DFT results

Bi₄Sb₂Se₄Te₅ [P1], P incorporated on the Sb sublattice (PSb) (next to 4 Se and 2 Te), 1 in 4 by DFT (LDA) => substitution energy 0.8 eV
Ti₃S₄Se₂ [P3m1], Te incorporated on the Se sublattice (TeSe) (site 2 of 2), 1 in 8 by SevenNet-0 (machine-learned potential) (remark: doubtful: it includes the strain energy of another functional's geometry) => substitution energy 0.3 eV
TiIr₂RhAl₄ intermetallic [R-3m], Ga incorporated on the Al sublattice (GaAl) (8-fold site), 1 in 16 by DFT-HSE06 (remark: not the ground state; doubtful: it includes the strain energy of another functional's geometry) => substitution energy 0.4 eV
Ga₃BAs₄ [P1], Hg incorporated on the B sublattice (HgB), 1 in 4 by DFT-HSE06 (remark: doubtful: it includes the strain energy of another functional's geometry) => substitution energy 0.1 eV
La₂ScIr₄Sb₃ (lanthanum scandium iridium antimonide) [C222], Pd incorporated on the Ir sublattice (PdIr) (site 1 of 3), 1 in 12 by SevenNet-0 (machine-learned potential) => substitution energy -0.5 eV
ordered In₀.₇₅Ga₀.₂₅Sb [C2], Te incorporated on the Sb sublattice (TeSb) (site 1 of 2), 1 in 12 by DFT-r2SCAN (remark: doubtful: the cells may differ in a second way, such as a distortion that only some of them made, so their differences needn't come from the stated change) => substitution energy -0.4 eV
NbW₂ intermetallic [Fd-3m], Na incorporated on the Nb sublattice (NaNb), 1 in 8 by DFT-r2SCAN => substitution energy 2.6 eV
Ti₇Al intermetallic [Fm-3m], Si incorporated on the Al sublattice (SiAl), 1 in 4 by DFT (LDA) (remark: doubtful: it includes the strain energy of another functional's geometry) => substitution energy -0.9 eV
Sc₂In₃GaN₆ (scandium indium gallium nitride) [Cm], P incorporated on the N sublattice (PN) (site 6 of 6), 1 in 24 by mBEEF (remark: doubtful: it includes the strain energy of another functional's geometry) => substitution energy 3.0 eV
Ta₃WCo₈ intermetallic [P3m1], Nb incorporated on the Ta sublattice (NbTa) (next to 12 Co, 1 Ta and 3 W), 1 in 9 by DFT-PBEsol => substitution energy 0.2 eV
Pd₃Au₂In₃ intermetallic [P6₃/mcm], Hg incorporated on the Au sublattice (HgAu), 1 in 8 by GAM => substitution energy 0.6 eV
Mn₂CoAl intermetallic [F-43m], Au incorporated on the Al sublattice (AuAl), 1 in 8 by DFT-r2SCAN (remark: doubtful) => substitution energy 1.3 eV
Sr5Se4Te [I4/m], S substituting for Se, 1 in 16 by r2SCAN+D4 => substitution energy -0.2 eV
YZrN₂ (yttrium zirconium nitride) [P4/mmm], In incorporated on the Y sublattice (InY), 1 in 8 by SCAN+rVV10 (remark: doubtful: it includes the strain energy of another functional's geometry) => substitution energy 4.7 eV
Cd₅MgS₄Te₂ [Cm], Cu incorporated on the Cd sublattice (CuCd) (site 3 of 5), 1 in 15 by r2SCAN+D3(BJ) (remark: doubtful) => substitution energy 1.4 eV
Ti₃Si (titanium silicide) [Pm-3n], Hf incorporated on the Ti sublattice (HfTi), 1 in 24 by DFT-PBEsol => substitution energy 0.4 eV
Sr₄Mg₃ intermetallic [Cmmm], In incorporated on the Mg sublattice (InMg), 1 in 12 by optB88-vdW (remark: doubtful: it includes the strain energy of another functional's geometry) => substitution energy -0.7 eV
antifluorite lithia, Hf incorporated on the Li sublattice (HfLi), 1 in 32 by DFT (LDA) (remark: doubtful: it includes the strain energy of another functional's geometry) => substitution energy 6.1 eV
Ge3N4 [P31c], Na substituting for Ge (site 2 of 2), 1 in 12 by DFT-PBEsol => substitution energy 6.5 eV
Ca5Ga2Al [Fmmm], Zn substituting for Ga, 1 in 8 by DFT (LDA) (remark: doubtful: it includes the strain energy of another functional's geometry) => substitution energy 0.6 eV
ThFe₂Ge₂ (thorium iron germanide) [I4/mmm], Si incorporated on the Ge sublattice (SiGe), 1 in 10 by OFR2 (remark: doubtful: it includes the strain energy of another functional's geometry) => substitution energy -0.5 eV
SrPtCu4 [P-6m2], Au substituting for Cu (6-fold site), 1 in 24 by DFT-r2SCAN => substitution energy -0.5 eV
ordered In₁.₅Al₀.₅Se₃ [Cm], P incorporated on the Se sublattice (PSe) (site 2 of 6), 1 in 18 by r2SCAN+rVV10 => substitution energy 2.3 eV
ordered BaGa₀.₅Al₀.₅ [R3m], Cd incorporated on the Ga sublattice (CdGa), 1 in 7 by PET-OMAD-S (machine-learned potential) => substitution energy 0.5 eV